bare TiN(100), reaction TiI4 → TiI3* + I* at a full inhibitor layer of butanethiol (bound by BuSH → C4H9S* + ½ H2; 5.6 per nm²), 1.78 nm² cell, gas at 10 Pa / transition-state theory on rev-vdW-DF2//r2SCAN+rVV10 (remark: not checked against measurements; from a constrained structure, not a true saddle; its electronic state is in doubt; the final products' energy is unknown; the inhibitors move aside, over an unknown barrier; the reference layer relaxed to a lower form; with estimated vibrations) / log₁₀ of the net reaction rate per surface site (s⁻¹) at 250 °C, side reactions ignored -34.6 / log₁₀ of the net reaction rate per surface site (s⁻¹) at 400 °C, side reactions ignored -27.2 / log₁₀ of the net reaction rate per surface site (s⁻¹) at 550 °C, side reactions ignored -22.5
clean (111) surface of copper, reaction Ru(EtCp)2 → C14H17Ru* + H* (by C-H scission; Ru(EtCp)2 = bis(ethylcyclopentadienyl)ruthenium) at a full inhibitor layer of butyltrihydroxysilane (bound by Si(nBu)(OH)3 → SiC4H11O3* + ½ H2; 5.4 per nm²), less one molecule per cell,, at a gas pressure of 10 Pa, in a 1.48 nm² simulation cell / transition-state theory on rev-vdW-DF2//r2SCAN+rVV10 (remark: not checked against measurements; a higher saddle may lie on the way; an unconfirmed saddle; assumes that the H is carried off; the inhibitors move aside, over an unknown barrier; the reference layer relaxed to a lower form; with estimated vibrations) / log₁₀ of the net reaction rate per surface site (s⁻¹) at 150 °C, side reactions ignored -31.0 / log₁₀ of the net reaction rate per surface site (s⁻¹) at 250 °C, side reactions ignored -25.2 / log₁₀ of the net reaction rate per surface site (s⁻¹) at 350 °C, side reactions ignored -21.2
Al$_2$O$_3$ (amorphous, bare surface), reaction [C6H6N]* + Ru(tmm)(CO)3 → [C6H6N]Ru(tmm)(CO)2* + CO (Ru(tmm)(CO)3 = tricarbonyl(trimethylenemethane)ruthenium) at a full inhibitor layer of aniline (bound by aniline → C6H6N* + H*; 2.7 per nm²), less one molecule per cell,, supercell area of 1.11 nm² / HSE06-D3(BJ)//r2SCAN+rVV10 (remark: not checked against measurements; from a constrained structure, not a true saddle; one patch of a glass that a learned potential made) / energy of the transition state with respect to the separated reactants 1.65 eV / transition-state energy relative to the adsorbed state 2.73 eV
amorphous HfO$_2$ with 6.7×10¹⁴ OH/cm², reaction O-H* + HfCl4 → O-HfCl3* + HCl at a full inhibitor layer of pinacolborane (bound by HBpin + H* → BC6H12O2* + H2; 3.3 per nm²), less one molecule per cell,, at a gas pressure of 10 Pa, in a 1.19 nm² simulation cell / transition-state theory on optB88-vdW//r2SCAN+rVV10 (remark: not checked against measurements; from a constrained structure, not a true saddle; one patch of a glass that a learned potential made; the rate leaves out the wait in a deeper state, so may be far too fast; the top may be a constrained point on the way into the layer; with estimated vibrations) / log₁₀ of the net reaction rate per surface site (s⁻¹) at 150 °C, side reactions ignored 4.2 / log₁₀ of the net reaction rate per surface site (s⁻¹) at 250 °C, side reactions ignored 4.1 / log₁₀ of the net reaction rate per surface site (s⁻¹) at 350 °C, side reactions ignored 3.9
clean (0001) surface of ruthenium, reaction RuO4 → RuO4* (between the inhibitors) at a full inhibitor layer of 1-octanethiol (bound by OctSH → C8H17S* + ½ H2; 5.7 per nm²), at a gas pressure of 10 Pa, in a 1.57 nm² simulation cell / transition-state theory on optB88-vdW//r2SCAN+rVV10 (remark: not checked against measurements; from a constrained structure, not a true saddle; the adsorbed precursor is ionized, so this holds only at about one per cell; the inhibitors move aside, over an unknown barrier; the top may be a constrained point on the way into the layer; with estimated vibrations) / base-10 logarithm of the unimolecular rate constant from the adsorbed state in s⁻¹ at 250 °C 2.9
NH$_2$/NH-terminated amorphous Si$_3$N$_4$ (4.3 NH$_2$/nm², 4.3 NH/nm²), tetrakis(dimethylamido)hafnium adsorbed on a full inhibitor layer of (3-aminopropyl)triethoxysilane (bound by APTES → SiC9H22NO3* + H*; 1.7 per nm²), less one molecule per cell,, at a gas pressure of 10 Pa, in a 1.16 nm² simulation cell / transition-state theory on optB88-vdW//r2SCAN+rVV10 (remark: not checked against measurements; one patch of a glass that a learned potential made; the slab has a lower form; with estimated vibrations) / log10(equilibrium coverage) of the molecularly adsorbed species at 250 °C, as a fraction of sites and with reactions neglected -10.0
bare W(110), (cyclopentadienyl)trimethoxohafnium adsorbed on a full inhibitor layer of aniline (bound by aniline → C6H6N* + ½ H2; 2.7 per nm²), less one molecule per cell,, 1.48 nm² cell, gas at 10 Pa / transition-state theory on optB88-vdW//r2SCAN+rVV10 (remark: not checked against measurements; with estimated vibrations) / log10(equilibrium coverage) of the molecularly adsorbed species at 250 °C, as a fraction of sites and with reactions neglected -10.1
clean (111) surface of rhodium, reaction MoOCl4 → MoOCl3* + Cl*, at a gas pressure of 10 Pa, in a 0.99 nm² simulation cell / transition-state theory on rev-vdW-DF2//r2SCAN+rVV10 (remark: this method missed its lab check on sticking probabilities; a lower, reacted state exists; an upper limit; its electronic state is in doubt; no saddle was found; r2SCAN+rVV10's magnetism here may be an artefact) / log₁₀ of the net reaction rate per surface site (s⁻¹) at 150 °C, side reactions ignored 4.2 / log₁₀ of the net reaction rate per surface site (s⁻¹) at 250 °C, side reactions ignored 4.2 / log₁₀ of the net reaction rate per surface site (s⁻¹) at 350 °C, side reactions ignored 4.1 / log₁₀ of the net reaction rate per surface site (s⁻¹) at 450 °C, side reactions ignored 4.1
amorphous SiO2 with 4.1 OH per nm², reaction O-H* + Ru(tmm)(CO)3 → O-Ru(CO)3(tmm·H)* (Ru(tmm)(CO)3 = tricarbonyl(trimethylenemethane)ruthenium) at a full inhibitor layer of octylphosphonic acid (bound by OctPO3H2 + OH* → PC8H18O3* + H2O; 4.1 per nm²), less one molecule per cell,, 1.45 nm² cell, gas at 10 Pa / transition-state theory on HSE06-D3(BJ)//r2SCAN+rVV10 (remark: not checked against measurements; an unconfirmed saddle; one patch of a glass that a learned potential made; the reference layer relaxed to a lower form; the slab has a lower form; with estimated vibrations) / base-10 logarithm of the unimolecular rate constant from the adsorbed state in s⁻¹ at 250 °C -7.7
model of the native oxide film on cobalt, wurtzite CoO(0001) with bridging OH at a surface density of 5.7 nm⁻², reaction Ru(tmm)(CO)3 → C7H5O3Ru* + H* (by C-H scission, and then H2O leaves to the gas; Ru(tmm)(CO)3 = tricarbonyl(trimethylenemethane)ruthenium) at a full inhibitor layer of 3-hexyne (bound by hexyne + H* → C6H11*; 2.8 per nm²), less one molecule per cell,, at a gas pressure of 10 Pa, in a 1.40 nm² simulation cell / transition-state theory on r2SCAN+rVV10 (remark: not checked against measurements; from a constrained structure, not a true saddle; the highest top is that of the by-product's leaving; the true top may be higher; with estimated vibrations) / log10(A / s⁻¹) for the reaction from the adsorbed state at 250 °C 12.9 / base-10 logarithm of the unimolecular rate constant from the adsorbed state in s⁻¹ at 250 °C -5.2
amorphous MoO3 with 4.1 OH per nm² (a model of molybdenum's native oxide), carrying the product of O-H* + MoO2(acac)2 → O-MoO2(acac)* + Hacac, reaction MoO2(acac)* + H2 → (MoO2(acac)·H2)* (with its H-H bond parted), at a gas pressure of 10 Pa, in a 1.46 nm² simulation cell / transition-state theory on HSE06-D3(BJ)//r2SCAN+rVV10 (remark: not checked against measurements; from a constrained structure, not a true saddle; one patch of a glass that a learned potential made; the precursor's own reaction is doubtful; with estimated vibrations) / log₁₀ of the net reaction rate per surface site (s⁻¹) at 150 °C, side reactions ignored -17.0 / log₁₀ of the net reaction rate per surface site (s⁻¹) at 250 °C, side reactions ignored -13.0 / log₁₀ of the net reaction rate per surface site (s⁻¹) at 350 °C, side reactions ignored -10.3 / log₁₀ of the net reaction rate per surface site (s⁻¹) at 450 °C, side reactions ignored -8.3
O-precovered Mo(110) (θ = 0.5 ML, threefold hollows, 2×1 structure), reaction MoCl5 → MoCl4* + Cl* at a full inhibitor layer of aniline (bound by aniline → C6H6N* + ½ H2; 3.9 per nm²), less one molecule per cell,, at a gas pressure of 10 Pa, in a 1.82 nm² simulation cell / transition-state theory on optB88-vdW//r2SCAN+rVV10 (remark: not checked against measurements; the adsorbed precursor is ionized, so this holds only at about one per cell; with estimated vibrations) / log10 of the site-normalised forward rate (s⁻¹) at 400 °C, reverse step neglected 4.1